Simulation summary

According to r2SCAN, La2Pd9Ga [Cmmm] has a lanthanum electric field gradient (V$_{zz}$) of 11.1 ×10²¹ V/m², a lanthanum electric field gradient (EFG) asymmetry parameter of 0.07, a size of the La NMR quadrupolar coupling C$_{Q}$ of 55.5 MHz, a highest nuclear quadrupole resonance frequency of lanthanum of 11.9 MHz, a gallium electric field gradient (V$_{zz}$) of 8.97 ×10²¹ V/m² and a gallium electric field gradient (EFG) asymmetry parameter of 0.64.